Calculated properties

| Formula | Space group | System | measured | Theory | Remark | Result |
|---|---|---|---|---|---|---|
| FeNi$_{9}$Pd$_{2}$ intermetallic | P4/mmm, #123 | - | - | TM | - | magnetic moment per atom 0.8 μB/atom |
| ZnCoSe2 | P-4m2 | - | - | r²SCAN+rVV10 | not the ground state | volume per atom 22 Å3/atom |
| Rb2TeBr2Cl2I2 | C2/m | - | - | r2SCAN meta-GGA | doubtful | conduction-band effective mass 0.58 mₑ |
| Zr$_{7}$W$_{6}$O$_{30}$ (zirconium tungsten oxide) | P3, #143 | using the Ti$_{7}$W$_{6}$O$_{30}$ cell parameters | - | r2SCAN meta-GGA | doubtful: the result may have an error that comes from the set-up or the analysis | d$_{avg}$ (Zr site to first-shell neighbours) 2.055 Å |
| Ga$_{4}$Al$_{2}$PSb$_{5}$ | R3, #146 | ε$_{biax}$ = -4.5% in the (10-10) plane | - | DFT (PBEsol) | - | energy difference ΔE with respect to the unstrained lattice 39.35 meV/atom; average in-plane stress (tensile positive) -4.892 GPa |
| NbNi$_{3}$Ge$_{2}$ (niobium nickel germanide) | P6$_{3}$/mmc, #194 | - | - | AM05 | - | volume per atom 13 Å3/atom |
| TlVF$_{8}$ (thallium vanadium fluoride) | Amm2, #38 | ε_[001] = +2%, uniaxial | - | r2SCAN meta-GGA | - | calculated lowest direct band-gap energy E$_{dir}$ 2.642 eV |
| Sr4Zr3HfO12 | P4/mmm | at 2 GPa | - | PET-OMAD-S (machine-learned potential) | - | volume per atom 14 Å3/atom |
| CsBrF6 | R-3m | -3% uniaxial strain along [0001] | - | DD-PBE0 | - | calculated bandgap energy 7.6 eV |
| UFeGa$_{5}$ intermetallic | P4/mmm, #123 | ε_[110] = +2%, uniaxial | - | DFT (PBEsol) | - | volume per atom 17 Å3/atom |
| Hf$_{3}$FeIr$_{2}$ intermetallic | P4/mmm, #123 | ε$_{biax}$ = -1.2% in the (001) plane | - | r2SCAN meta-GGA | doubtful | average DOS within approximately ±0.2 eV of the Fermi level 0.510 states/eV per atom |
| Na$_{2}$LaInSe$_{4}$ (sodium lanthanum indium selenide) | P2/m, #10 | - | - | PET-MAD-S 1.6 (machine-learned potential) | - | lowest optical-branch frequency at the BZ center (negative for an imaginary mode) 56.91 cm-1 |
| Mg$_{4}$Sn$_{3}$GeAs$_{8}$ | P1, #1 | ε_[001] = -1%, uniaxial | - | vdW-DF-cx | - | calculated bandgap energy 0.7 eV |
| Co$_{5}$Cu intermetallic | P2/m, #10 | ε$_{biax}$ = -1.5% in the (010) plane | - | DFT (PBEsol) | - | volume per atom 10 Å3/atom |
| corundum-type V2O3 | R-3c | - | ordered moment 1.2 μB (for V) | DFT (PBEsol) | - | average DOS within approximately ±0.2 eV of the Fermi level 0.304 states/eV per atom; spin polarisation near the Fermi level 22.95 %; maximum site-projected spin moment 1.018 Bohr magnetons |
| silver indium telluride (AgInTe$_{2}$) | Pca2$_{1}$, #29 | - | AgInTe2 (I-42d): formation enthalpy -123 kJ/mol | DFT (PBEsol) | - | formation enthalpy -0.2 eV/atom |